r2SCAN shifted to the HSE06 gap run on Ag2Sr2TeSF2 (No. 99) finished: zero-frequency electronic refractive index = 2.34, high-frequency dielectric constant = 5.48, refractive index at 589 nm = 2.54, double refraction at long wavelengths = 0.001, birefringence Δn at 589 nm = 0.066, optical absorption edge at 1 μm⁻¹ (direct transitions only) = 1.95 eV
r2SCAN+rVV10 run on La4AsTe2S (No. 10) finished: zz component of the As electric-field-gradient tensor in its principal axis system = 0.66 ×10²¹ V/m², asymmetry parameter η of the As EFG tensor = 0.96, size of the As NMR quadrupolar coupling CQ = 4.97 MHz, highest nuclear quadrupole resonance frequency of arsenic = 2.84 MHz, zz component of the S electric-field-gradient tensor in its principal axis system = -0.34 ×10²¹ V/m², asymmetry parameter η of the S EFG tensor = 0.15